{"compound": "Ti3NbMoAl", "space_group": "I4/mmm", "method": "DFT (r2SCAN)", "remark": "without LO-TO splitting", "highest-frequency Γ mode without LO–TO splitting [cm-1]": 319}
{"compound": "Mg4YSc3Ir2", "space_group": "Amm2", "system": "(010) in-plane biaxial strain of -0.75%", "method": "DFT (PBEsol)", "remark": "without LO-TO splitting", "highest-frequency Γ mode without LO–TO splitting [cm-1]": 261}
{"compound": "CoIrSi4", "space_group": "R-3m", "method": "PET-OMat-S (machine-learned potential)", "remark": "without LO-TO splitting", "highest-frequency Γ mode without LO–TO splitting [cm-1]": 345}
{"compound": "ZrFe2Si2", "space_group": "I4/mmm", "method": "DFT (PBEsol)", "remark": "without LO-TO splitting", "highest-frequency Γ mode without LO–TO splitting [cm-1]": 467}